Simulation summary

DFT (r2SCAN) run on CdCN2 (space group R-3m), +3% shear strain between [0001] and [11-20] (remark: without LO-TO splitting) finished: highest phonon wavenumber at q = 0 (without LO–TO splitting) = 2075 cm⁻¹
MACE-MPA-0 (machine-learned potential) run on PtNi2Si4 (space group R-3m) (remark: without LO-TO splitting) finished: highest phonon wavenumber at q = 0 (without LO–TO splitting) = 356 cm⁻¹
Stillinger-Weber (force field) run on Zn5CdS4Se2 (space group P3m1, no. 156), under +3.38% shear between [11-20] and [1-100] (remark: without LO-TO splitting) finished: highest phonon wavenumber at q = 0 (without LO–TO splitting) = 458 cm⁻¹
DFT (r2SCAN) run on Mg2Zn3SeTe4 (space group R3m) (remark: without LO-TO splitting) finished: highest phonon wavenumber at q = 0 (without LO–TO splitting) = 311 cm⁻¹
DFT (PBEsol) run on CuRh3 (space group P4/mmm, no. 123) (remark: without LO-TO splitting) finished: highest phonon wavenumber at q = 0 (without LO–TO splitting) = 261 cm⁻¹
DFT-LDA run on L10 RhV (remark: without LO-TO splitting) finished: highest phonon wavenumber at q = 0 (without LO–TO splitting) = 260 cm⁻¹
PET-OMAD-S (machine-learned potential) run on Ti2Ta4C3 (space group P3m1, no. 156) (remark: without LO-TO splitting) finished: highest phonon wavenumber at q = 0 (without LO–TO splitting) = 664 cm⁻¹
MACE-MPA-0 (machine-learned potential) run on ZnPdPtSr (space group R3m, no. 160) (remark: without LO-TO splitting) finished: highest phonon wavenumber at q = 0 (without LO–TO splitting) = 178 cm⁻¹
hybrid DFT (HSE06) run on Zn5Sr (space group F-43m, no. 216) (remark: without LO-TO splitting) finished: highest phonon wavenumber at q = 0 (without LO–TO splitting) = 188 cm⁻¹
PET-OMat-S (machine-learned potential) run on MoIr (space group P4/mmm) (remark: without LO-TO splitting) finished: highest phonon wavenumber at q = 0 (without LO–TO splitting) = 157 cm⁻¹
DFT (r2SCAN) run on Cu3Si4 (space group I4/mmm, no. 139) (remark: without LO-TO splitting) finished: highest phonon wavenumber at q = 0 (without LO–TO splitting) = 394 cm⁻¹
r2SCAN+rVV10 run on PtSeBr2 (space group P21/m), on the lattice of PtTeBr2 (remark: without LO-TO splitting) finished: highest phonon wavenumber at q = 0 (without LO–TO splitting) = 249 cm⁻¹
DFT (PBEsol) run on NiPtIr2 (space group I-4m2, no. 119), lattice fixed to that of Ir2CoNi (remark: without LO-TO splitting) finished: highest phonon wavenumber at q = 0 (without LO–TO splitting) = 279 cm⁻¹
DFT-LDA run on Al3BN2P2 (space group P-4m2), +2.4% biaxial strain in the (001) plane (remark: without LO-TO splitting) finished: highest phonon wavenumber at q = 0 (without LO–TO splitting) = 709 cm⁻¹
DFT (PBEsol) run on dipotassium ditelluride (KTe) (space group Pbam, no. 55) (remark: without LO-TO splitting) finished: highest phonon wavenumber at q = 0 (without LO–TO splitting) = 148 cm⁻¹
PET-OMAD-S (machine-learned potential) run on PdSrAs (space group P63/mmc, no. 194) (remark: without LO-TO splitting) finished: highest phonon wavenumber at q = 0 (without LO–TO splitting) = 232 cm⁻¹